First-principles data

| formula | symmetry | case | theory | remark | result |
|---|---|---|---|---|---|
| PdLa | Cmcm | r²SCAN geometry, a < c < b setting | LAK | - | ballistic-limit conductance per cross-sectional area, current crossing the (001) plane 0.713 ×10¹⁵ S/m²; ballistic-limit conductance per cross-sectional area, current crossing the (100) plane 0.543 ×10¹⁵ S/m²; ballistic-limit conductance per cross-sectional area, current crossing the (010) plane 0.487 ×10¹⁵ S/m²; ballistic-limit conductance per cross-sectional area, current crossing the (110) plane 0.556 ×10¹⁵ S/m²; ballistic-limit conductance per cross-sectional area, current crossing the (101) plane 0.669 ×10¹⁵ S/m²; ballistic-limit conductance per cross-sectional area, current crossing the (011) plane 0.678 ×10¹⁵ S/m² |
| L12-ordered Au3Cu | - | structure optimized with r2SCAN | r²SCAN+SOC | - | ballistic-limit conductance per cross-sectional area, current crossing the (001) plane 0.659 ×10¹⁵ S/m²; ballistic-limit conductance per cross-sectional area, current crossing the (110) plane 0.694 ×10¹⁵ S/m²; ballistic-limit conductance per cross-sectional area, current crossing the (111) plane 0.678 ×10¹⁵ S/m² |
| SrZnSi | P63/mmc | r2SCAN structure | LAK | - | ballistic-limit conductance per cross-sectional area, current crossing the (0001) plane 0.0385 ×10¹⁵ S/m²; ballistic-limit conductance per cross-sectional area, current crossing the (10-10) plane 0.0819 ×10¹⁵ S/m²; ballistic-limit conductance per cross-sectional area, current crossing the (11-20) plane 0.0821 ×10¹⁵ S/m²; ballistic-limit conductance per cross-sectional area, current crossing the (10-11) plane 0.0778 ×10¹⁵ S/m² |
| Sc3OsC4 | Immm | r2SCAN structure, axes a < b < c | r²SCAN+SOC | - | ballistic-limit conductance per cross-sectional area, current crossing the (001) plane 0.177 ×10¹⁵ S/m²; ballistic-limit conductance per cross-sectional area, current crossing the (100) plane 0.299 ×10¹⁵ S/m²; ballistic-limit conductance per cross-sectional area, current crossing the (010) plane 0.614 ×10¹⁵ S/m²; ballistic-limit conductance per cross-sectional area, current crossing the (110) plane 0.444 ×10¹⁵ S/m²; ballistic-limit conductance per cross-sectional area, current crossing the (101) plane 0.296 ×10¹⁵ S/m²; ballistic-limit conductance per cross-sectional area, current crossing the (011) plane 0.582 ×10¹⁵ S/m² |
| ZrRhP | Pnma | r2SCAN structure, axes b < a < c | LAK | its Fermi surface is small, so slight doping could change this greatly | ballistic-limit conductance per cross-sectional area, current crossing the (001) plane 0.0455 ×10¹⁵ S/m²; ballistic-limit conductance per cross-sectional area, current crossing the (100) plane 0.0425 ×10¹⁵ S/m²; ballistic-limit conductance per cross-sectional area, current crossing the (010) plane 0.0438 ×10¹⁵ S/m²; ballistic-limit conductance per cross-sectional area, current crossing the (110) plane 0.0435 ×10¹⁵ S/m²; ballistic-limit conductance per cross-sectional area, current crossing the (101) plane 0.0437 ×10¹⁵ S/m²; ballistic-limit conductance per cross-sectional area, current crossing the (011) plane 0.0442 ×10¹⁵ S/m² |
| Y2Ni3Si5 | Ibam | r2SCAN structure, axes c < a < b | PBEsol | - | ballistic-limit conductance per cross-sectional area, current crossing the (111) plane 0.325 ×10¹⁵ S/m² |
| alpha-ThSi2-type lanthanum digermanide | - | structure optimized with r2SCAN | PBEsol | - | ballistic-limit conductance per cross-sectional area, current crossing the (001) plane 0.413 ×10¹⁵ S/m²; ballistic-limit conductance per cross-sectional area, current crossing the (100) plane 0.353 ×10¹⁵ S/m²; ballistic-limit conductance per cross-sectional area, current crossing the (110) plane 0.377 ×10¹⁵ S/m²; ballistic-limit conductance per cross-sectional area, current crossing the (101) plane 0.365 ×10¹⁵ S/m²; ballistic-limit conductance per cross-sectional area, current crossing the (111) plane 0.382 ×10¹⁵ S/m² |
| Pd2MgCa2 | Immm | - | PBEsol | not checked against measurements | ballistic-limit conductance per cross-sectional area, current crossing the (111) plane 0.555 ×10¹⁵ S/m²; average Sharvin conductance per unit area over all plane orientations 0.525 ×10¹⁵ S/m² |
| Al6Re | Cmcm | r2SCAN structure, axes b < a < c | HSE06 | - | ballistic-limit conductance per cross-sectional area, current crossing the (111) plane 0.246 ×10¹⁵ S/m² |
| W (wolfram) | - | - | r²SCAN+SOC | not checked against measurements | ballistic-limit conductance per cross-sectional area, current crossing the (001) plane 0.763 ×10¹⁵ S/m²; ballistic-limit conductance per cross-sectional area, current crossing the (110) plane 0.694 ×10¹⁵ S/m²; ballistic-limit conductance per cross-sectional area, current crossing the (111) plane 0.733 ×10¹⁵ S/m²; average Sharvin conductance per unit area over all plane orientations 0.731 ×10¹⁵ S/m² |
| Ti2Rh | I4/mmm | r2SCAN structure | r2SCAN | - | ballistic-limit conductance per cross-sectional area, current crossing the (001) plane 0.404 ×10¹⁵ S/m²; ballistic-limit conductance per cross-sectional area, current crossing the (100) plane 0.584 ×10¹⁵ S/m²; ballistic-limit conductance per cross-sectional area, current crossing the (110) plane 0.508 ×10¹⁵ S/m²; ballistic-limit conductance per cross-sectional area, current crossing the (101) plane 0.564 ×10¹⁵ S/m²; ballistic-limit conductance per cross-sectional area, current crossing the (111) plane 0.511 ×10¹⁵ S/m² |
| Sn2Ru | I4/mcm | structure optimized with r2SCAN | HSE06 | - | ballistic-limit conductance per cross-sectional area, current crossing the (001) plane 0.618 ×10¹⁵ S/m²; ballistic-limit conductance per cross-sectional area, current crossing the (100) plane 0.730 ×10¹⁵ S/m²; ballistic-limit conductance per cross-sectional area, current crossing the (110) plane 0.689 ×10¹⁵ S/m²; ballistic-limit conductance per cross-sectional area, current crossing the (101) plane 0.660 ×10¹⁵ S/m²; ballistic-limit conductance per cross-sectional area, current crossing the (111) plane 0.661 ×10¹⁵ S/m² |
| ThCr2Si2-type Co2ScSi2 | - | structure optimized with r2SCAN | HSE06 | - | ballistic-limit conductance per cross-sectional area, current crossing the (001) plane 0.648 ×10¹⁵ S/m²; ballistic-limit conductance per cross-sectional area, current crossing the (100) plane 0.428 ×10¹⁵ S/m²; ballistic-limit conductance per cross-sectional area, current crossing the (110) plane 0.412 ×10¹⁵ S/m²; ballistic-limit conductance per cross-sectional area, current crossing the (101) plane 0.462 ×10¹⁵ S/m²; ballistic-limit conductance per cross-sectional area, current crossing the (111) plane 0.436 ×10¹⁵ S/m² |
| hcp rhenium | - | - | r2SCAN | not checked against measurements; the lattice has imaginary phonons at 295 K in one or more functionals | ballistic-limit conductance per cross-sectional area, current crossing the (0001) plane 1.51 ×10¹⁵ S/m²; ballistic-limit conductance per cross-sectional area, current crossing the (10-10) plane 1.11 ×10¹⁵ S/m²; ballistic-limit conductance per cross-sectional area, current crossing the (11-20) plane 1.11 ×10¹⁵ S/m²; ballistic-limit conductance per cross-sectional area, current crossing the (10-11) plane 1.21 ×10¹⁵ S/m²; average Sharvin conductance per unit area over all plane orientations 1.24 ×10¹⁵ S/m² |
| AlTi2C MAX phase | P63/mmc | - | TASK | not checked against measurements | ballistic-limit conductance per cross-sectional area, current crossing the (0001) plane 0.187 ×10¹⁵ S/m²; ballistic-limit conductance per cross-sectional area, current crossing the (10-10) plane 0.544 ×10¹⁵ S/m²; ballistic-limit conductance per cross-sectional area, current crossing the (11-20) plane 0.523 ×10¹⁵ S/m²; ballistic-limit conductance per cross-sectional area, current crossing the (10-11) plane 0.540 ×10¹⁵ S/m²; average Sharvin conductance per unit area over all plane orientations 0.457 ×10¹⁵ S/m² |
| B32 GaLi | - | structure optimized with r2SCAN | r²SCAN+SOC | - | ballistic-limit conductance per cross-sectional area, current crossing the (001) plane 0.0941 ×10¹⁵ S/m²; ballistic-limit conductance per cross-sectional area, current crossing the (110) plane 0.0939 ×10¹⁵ S/m²; ballistic-limit conductance per cross-sectional area, current crossing the (111) plane 0.0923 ×10¹⁵ S/m² |
| RuHfSi | Ima2 | r2SCAN-relaxed structure, c < a < b | PBEsol | - | ballistic-limit conductance per cross-sectional area, current crossing the (001) plane 0.149 ×10¹⁵ S/m²; ballistic-limit conductance per cross-sectional area, current crossing the (100) plane 0.414 ×10¹⁵ S/m²; ballistic-limit conductance per cross-sectional area, current crossing the (010) plane 0.127 ×10¹⁵ S/m²; ballistic-limit conductance per cross-sectional area, current crossing the (110) plane 0.366 ×10¹⁵ S/m²; ballistic-limit conductance per cross-sectional area, current crossing the (101) plane 0.309 ×10¹⁵ S/m²; ballistic-limit conductance per cross-sectional area, current crossing the (011) plane 0.152 ×10¹⁵ S/m² |
| L12 scandium trialuminide | Pm-3m | - | r2SCAN | not checked against measurements | ballistic-limit conductance per cross-sectional area, current crossing the (001) plane 0.581 ×10¹⁵ S/m²; ballistic-limit conductance per cross-sectional area, current crossing the (110) plane 0.572 ×10¹⁵ S/m²; ballistic-limit conductance per cross-sectional area, current crossing the (111) plane 0.546 ×10¹⁵ S/m²; average Sharvin conductance per unit area over all plane orientations 0.569 ×10¹⁵ S/m² |
| GaRhLi2 | F-43m | structure optimized with r2SCAN | HSE06 | - | ballistic-limit conductance per cross-sectional area, current crossing the (001) plane 0.819 ×10¹⁵ S/m²; ballistic-limit conductance per cross-sectional area, current crossing the (110) plane 0.770 ×10¹⁵ S/m²; ballistic-limit conductance per cross-sectional area, current crossing the (111) plane 0.774 ×10¹⁵ S/m² |
| PbCdNa2 | F-43m | structure optimized with r2SCAN | r²SCAN+SOC | - | ballistic-limit conductance per cross-sectional area, current crossing the (001) plane 0.104 ×10¹⁵ S/m²; ballistic-limit conductance per cross-sectional area, current crossing the (110) plane 0.105 ×10¹⁵ S/m²; ballistic-limit conductance per cross-sectional area, current crossing the (111) plane 0.107 ×10¹⁵ S/m² |
| CsCl-type RhY | - | structure optimized with r2SCAN | r2SCAN | - | ballistic-limit conductance per cross-sectional area, current crossing the (001) plane 0.478 ×10¹⁵ S/m²; ballistic-limit conductance per cross-sectional area, current crossing the (110) plane 0.517 ×10¹⁵ S/m²; ballistic-limit conductance per cross-sectional area, current crossing the (111) plane 0.534 ×10¹⁵ S/m² |
| LiLaSn2 | Cmcm | r2SCAN structure, axes c < a < b | r²SCAN+SOC | - | ballistic-limit conductance per cross-sectional area, current crossing the (111) plane 0.249 ×10¹⁵ S/m² |
| Ga2NiLa | Cmmm | r²SCAN geometry, a < c < b setting | r²SCAN+SOC | - | ballistic-limit conductance per cross-sectional area, current crossing the (001) plane 0.656 ×10¹⁵ S/m²; ballistic-limit conductance per cross-sectional area, current crossing the (100) plane 0.591 ×10¹⁵ S/m²; ballistic-limit conductance per cross-sectional area, current crossing the (010) plane 0.231 ×10¹⁵ S/m²; ballistic-limit conductance per cross-sectional area, current crossing the (110) plane 0.579 ×10¹⁵ S/m²; ballistic-limit conductance per cross-sectional area, current crossing the (101) plane 0.645 ×10¹⁵ S/m²; ballistic-limit conductance per cross-sectional area, current crossing the (011) plane 0.642 ×10¹⁵ S/m² |
| Pd2LuSi2 | I4/mmm | - | LAK | not checked against measurements | ballistic-limit conductance per cross-sectional area, current crossing the (001) plane 0.835 ×10¹⁵ S/m²; ballistic-limit conductance per cross-sectional area, current crossing the (100) plane 0.583 ×10¹⁵ S/m²; ballistic-limit conductance per cross-sectional area, current crossing the (110) plane 0.556 ×10¹⁵ S/m²; ballistic-limit conductance per cross-sectional area, current crossing the (101) plane 0.636 ×10¹⁵ S/m²; ballistic-limit conductance per cross-sectional area, current crossing the (111) plane 0.579 ×10¹⁵ S/m²; average Sharvin conductance per unit area over all plane orientations 0.679 ×10¹⁵ S/m² |